First-principles data

At the r2SCAN level, O in an interstitial site of the Σ3 (112)[1-10] symmetrical tilt boundary in CsCl-structured RuAl (ground-state interstitial site, Γ = 1/0.87 atoms/nm²) (remark: not checked against measurements; the host has moments that may be an artifact) shows a ΔE for moving the solute from an interstitial site in bulk RuAl to the segregation site (negative = downhill) of -0.61 eV.